DFT results

We ran r2SCAN on an Ir/N-terminated diamond(001) Schottky contact and found that its interfacial energy is 5.25 J m-2.

We ran r2SCAN on an Y₃Si₅/Si(001) Schottky contact, with segregated As and found that its interfacial energy is 0.81 J m-2.

When Y3Ge5 on diamond(111) is calculated with r2SCAN, the interfacial energy is 2.76 J m-2.

When PdPb2 on InP(110) is calculated with r2SCAN, the interfacial energy is 0.65 J m-2.

When a Sr/4H-SiC(0001) Schottky contact is calculated with r2SCAN, the interfacial energy is 1.35 J m-2.

We ran r2SCAN on a LaPd₅/3C-SiC(110) Schottky contact and found that its interfacial energy is 1.08 J m-2.

We ran r2SCAN on a LaSi/Si(001) Schottky contact, with segregated Ba and found that its interfacial energy is 0.44 J m-2.

We ran r2SCAN on a ZrSi/Si(111) Schottky contact, with segregated S and found that its interfacial energy is 0.40 J m-2.

We ran r2SCAN on a V₄As₃/CdS(101̄0) Schottky contact and found that its interfacial energy is 0.57 J m-2.

We ran r2SCAN on Pd on AlAs(001) and found that its interfacial energy is -1.57 J m-2.

When CuAl2 on AlAs(110) is calculated with r2SCAN, the interfacial energy is 1.11 J m-2.

We ran r2SCAN on V3B2 on BAs(001) and found that its interfacial energy is 2.52 J m-2.